- TiN(100) (clean surface), reaction [C5H7O2]* + HfCl4 → Cl* + [C5H7O2]HfCl3* at a full inhibitor layer of acetylacetone (enol) (bound by Hacac → C5H7O2* + ½ H2; 3.4 per nm²), 1.78 nm² cell: optB88-vdW//r2SCAN+rVV10 (remark: not checked against measurements; an unconfirmed saddle) transition-state energy (relative to the separated reactants) 0.64 eV, activation barrier (from the adsorbed state) 1.14 eV
- gas-phase dissociative ionization e⁻ + THF → C4H7O (SMILES [CH]1CCCO1) + H⁺ + 2 e⁻, parent molecule: tetrahydrofuran: ωB97M-V//ωB97X-D3(BJ) thermochemical threshold energy at 0 K 17.37 eV
- step with initial state cyclo[C(CHC)CCCHCH]* and final state CCHCHC(C)CHC* on Ir (111): r2SCAN+rVV10//rev-vdW-DF2 (remark: not checked against measurements) reaction energy (each species adsorbed separately) -1.16 eV
- the gas-phase oxidative addition Rh(acac) + H2 → RhH2(acac), acac: acetylacetonate: ωB97M-V//ωB97X-D3(BJ) Eckart tunneling factor at the highest transition state (100 °C, singlet path) 1, Eckart tunneling factor at the highest transition state (200 °C, singlet path) 1, Eckart tunneling factor at the highest transition state (300 °C, singlet path) 1, Eckart tunneling factor at the highest transition state (400 °C, singlet path) 1
- a-InGaZnO (In:Ga:Zn = 1:3:6), O atom (bonded to 1 In and 3 Zn at 2.01 to 2.23 Å), defect-free, quenched sample 2: r²SCAN (remark: such values missed their lab check; a learned potential made the glass) quadrupole coupling C_Q of ¹⁷O -2.63 MHz, field-gradient asymmetry η 0.53
- Ru [P63/mmc], I1 stacking fault on (0001), under 2% tensile biaxial strain in the plane: PBEsol on r2SCAN geometries (remark: not checked against measurements) fault energy 378 mJ/m²
- clean monoclinic HfO2(001), ordered monolayer of the carboxylic acid C13H26O2 (R-COOH → RCOO* + H*, R = dodecyl, H* on a surface anion), 2.53 molecules per nm², 2 per cell: r2SCAN+rVV10 on rev-vdW-DF2 geometries (remark: this kind of calculation missed its lab check; such changes were mostly too negative; includes a rearrangement of the surface) change in work function on coating (the step in the vacuum level, with no band bending) -1.77 eV
- 4H-silicon carbide, N_C–H_i center, on the quasi-cubic site of C, net spin 1 μB at charge +1 and 0 μB at charge 0: r²SCAN (remark: one charge is never the lowest (negative U); such energies were too low in their lab check) vertical emission energy if radiative (electron capture at charge +1) 1.77 eV, vertical photoionization energy (hole release from charge +1) 0.84 eV